{"formula": "monoclinic Sb₈Te₅S₇", "sg": "Pm, no. 6", "xc": "PBE+D3(BJ)", "hole mass (harmonic mean over directions) [m_e]": 0.437}
{"formula": "Pt₂SnS₂Te₃Se", "case": "ultrathin sheet", "xc": "LAK", "calculated band gap [eV]": 1.45}
{"formula": "(100)-oriented monoclinic SnGe surface", "sg": "C2/m, no. 12", "case": "10.7-Å-thick slab", "xc": "PBEsol", "work function [eV]": 4.32}
{"formula": "tetragonal TlSr", "sg": "P4/mmm, no. 123", "case": "potassium atom occupying a strontium lattice site (K_Sr), doped at 1 in 16, biaxially strained by +2.4% in the (001) plane", "xc": "PBEsol", "density of states within about 0.4 eV of the Fermi level [states/eV per atom]": 0.585}
{"formula": "(111)-oriented Si surface", "case": "slab thickness 6.3 Å, H-passivated", "xc": "LAK", "ionization potential [eV]": 5.19}
{"formula": "C14 Fe₂Sc", "sg": "P6₃/mmc, no. 194", "case": "copper atom occupying an iron lattice site (Cu_Fe) (site 1 of 2), Cu doping level: 12.5%", "xc": "LDA", "density of states within about 0.4 eV of the Fermi level [states/eV per atom]": 1.071, "spin polarisation near the Fermi level [%]": -8.29, "net spin moment of the cell [μB]": 7.624, "largest spin moment on one atom [μB]": 1.357}
{"formula": "β-MoSi2", "sg": "P6222", "case": "(0001) surface, 8.8 Å film", "xc": "r²SCAN", "surface energy [J/m²]": 2.14}
{"formula": "FeCoMn2", "sg": "F-43m", "xc": "r2SCAN+rVV10", "calculated band gap [eV]": 0.00}
{"formula": "SrSbSe₃", "case": "ultrathin sheet", "xc": "HSE06", "electron affinity [eV]": 4.30}
{"formula": "(100)-oriented orthorhombic TaTiSi₂ surface", "sg": "Immm, no. 71", "case": "5.4-Å-thick slab", "xc": "PBE", "remark": "doubtful", "density of states within about 0.2 eV of the Fermi level [states/eV per atom]": 0.831}
{"formula": "trigonal Mg₃ICl₅", "sg": "P31m, no. 157", "xc": "PET-OMAD-S+D3(BJ) (machine-learned potential)", "shear modulus (Hill average) [GPa]": 12.49, "Young's modulus (Hill average) [GPa]": 31.52, "highest zone-centre vibration of the computed cell [cm⁻¹]": 338.5, "energy of mixing from MgI2 and MgCl2 in the P-3m1 structure [meV/atom]": 19.66, "Poisson's ratio (Hill average)": 0.262}
{"formula": "ZrCuSiAs", "sg": "P4/nmm", "case": "neutral Si vacancy, 32-atom cell, from the pure elements", "xc": "PBEsol", "defect formation energy [eV]": 2.14}
{"formula": "zinc-blende ScN", "sg": "F-43m", "case": "neutral Sc vacancy, 32-atom cell", "xc": "r²SCAN", "net spin moment of the cell [μB]": 3, "largest spin moment on one atom [μB]": 0.446}
{"formula": "(010)-oriented monoclinic ZnPbS₂ surface", "sg": "Cm, no. 8", "case": "7.6-Å-thick slab", "xc": "PBEsol", "remark": "doubtful: the cells may differ in a second way, such as a distortion that only some of them made, so their differences needn't come from the stated change", "calculated smallest direct gap [eV]": 2.079}
{"formula": "(112̄0)-oriented monoclinic Al₃Ga₂As₅ surface", "sg": "Cm, no. 8", "case": "4.0-Å-thick slab", "xc": "PBEsol", "ionization potential [eV]": 5.48}
{"formula": "triclinic Tl₂KCsO₂", "sg": "P1̄, no. 2", "case": "neutral potassium vacancy defect (Vac_K), periodic cell with 36 atoms", "xc": "r²SCAN", "calculated widest gap near the Fermi level [eV]": 1.678, "calculated gap between filled and empty levels [eV]": 0.000}
{"formula": "(010)-oriented orthorhombic Ni₂SiGe surface", "sg": "Pmc2₁, no. 26", "case": "11.3-Å-thick slab", "xc": "PBEsol", "density of states within about 0.2 eV of the Fermi level [states/eV per atom]": 0.517}
{"formula": "orthorhombic Ag₂Cu₃Mg₃", "sg": "C222, no. 21", "xc": "PBEsol", "volume [Å³ per atom]": 15.2}
{"formula": "Ga₄TeSeS₂", "case": "ultrathin sheet", "xc": "HSE06", "remark": "doubtful: it includes the strain energy of another functional's geometry", "energy of mixing from Ga2SeS and Ga2TeS as such sheets [meV/atom]": 2.350}
{"formula": "(112̄0)-oriented rhombohedral In₂PAs surface", "sg": "R3m, no. 160", "case": "10.6-Å-thick slab", "xc": "r²SCAN", "mean distance to the nearest neighbour [Å]": 2.571, "distance between the film's outermost nuclei [Å]": 9.180, "shortest distance between two atoms [Å]": 2.508}
{"formula": "SnSiO4", "sg": "Cmmm", "case": "(010) surface, 16.1 Å film", "xc": "PBEsol", "ionization potential [eV]": 7.18}
{"formula": "4H-SnS₂", "case": "ultrathin sheet, 2-layer slab", "xc": "PBE+D3(BJ)", "electron affinity [eV]": 5.28, "lab value": "SnS2 (P-3m1): electron affinity = 4.16 eV (single crystal, 300 K, slight surface contamination, possible band bending, XPS and IPES)"}
{"formula": "In2Ga3AlN6", "sg": "Cm", "xc": "PBEsol", "volume [Å³ per atom]": 12.5}
{"formula": "ScNi2", "sg": "Fd-3m", "case": "Hf substituting for Sc, 25% Hf", "xc": "PBEsol", "lattice constant a [Å]": 6.814, "mean distance from the doped site to its 16 nearest neighbours [Å]": 2.851, "change in volume per atom [%]": 0.036}
{"formula": "(110)-oriented tetragonal InSc₃YN₅ surface", "sg": "I4mm, no. 107", "case": "9.2-Å-thick slab", "xc": "HSE06+D3(BJ)", "calculated smallest direct gap [eV]": 1.802}
{"formula": "rhombohedral GeSb₂Se₂Te₂", "sg": "R3m, no. 160", "case": "ultrathin sheet, thickness 1 layer", "xc": "PW91", "calculated band gap [eV]": 0.62}
{"formula": "rhombohedral LaNaTe₂", "sg": "R3̄m, no. 166", "xc": "r²SCAN", "lattice constant a [Å]": 4.638, "lattice constant c [Å]": 22.40, "density [g/cm³]": 4.979, "mean distance to the nearest neighbour [Å]": 3.251, "shortest distance between two atoms [Å]": 3.237}
{"formula": "Ga5AlAs6", "sg": "P1", "case": "neutral Al-on-Ga antisite (site 3 of 5), 24-atom cell, from the pure elements", "xc": "WC", "remark": "doubtful: it includes the strain energy of another functional's geometry", "defect formation energy [eV]": -0.30}
{"formula": "β-Si₃N₄", "case": "carbon atom occupying a nitrogen lattice site (C_N) (site 2 of 2), 1-in-24 replacement", "xc": "PBE", "remark": "doubtful", "calculated gap between filled and empty levels [eV]": 0.902}
{"formula": "rhombohedral GeIn₂Te₄", "sg": "R3̄m, no. 166", "case": "ultrathin sheet, 2-layer slab", "xc": "r2SCAN+rVV10", "mean distance to the nearest neighbour [Å]": 2.903, "height between the outermost atoms [Å]": 23.94, "mean spacing of the layers [Å]": 13.60}
{"formula": "orthorhombic NiPdGeSi", "sg": "Pmc2₁, no. 26", "xc": "PET-OMat-S (machine-learned potential)", "shear modulus (Hill average) [GPa]": 52.28, "Young's modulus (Hill average) [GPa]": 139.3}
{"formula": "monoclinic Fe₃PtNi₂", "sg": "C2/m, no. 12", "xc": "PET-OMat-S (machine-learned potential)", "shear modulus (Hill average) [GPa]": 71.65, "Young's modulus (Hill average) [GPa]": 187.5, "highest zone-centre vibration of the computed cell [cm⁻¹]": 261.6, "energy of mixing from NiFe and PtFe in the R-3m structure [meV/atom]": -23.75, "Poisson's ratio (Hill average)": 0.308, "longitudinal speed of sound in a polycrystal [km/s]": 4.872}